Q: What does DFT-r2SCAN give for Mn3Ga (1 1 1) (I4/mmm, No. 139)?
A: The γ_surf is 1.6 J m⁻².

Task: estimate the r2SCAN+rVV10 result for C (Immm).
Answer: formation enthalpy 0.4 eV/atom
Experimentally, C (diamond, Fd-3m) has a formation enthalpy of 0.45 kcal/mol (298.16 K, relative to graphite).

Q: What does DFT-r2SCAN give for the (1 1 1) surface of RbMoO2(AsO4) (Fddd, No. 70)?
A: The valence band maximum below the vacuum level is 7.1 eV.

Q: What does DFT-PBEsol give for Ag3AuGa (Pnma) (compare: mixture)?
A: The PBEsol equilibrium volume is 16.55 A^3/atom and the PBEsol formation energy is -0.072 eV/atom.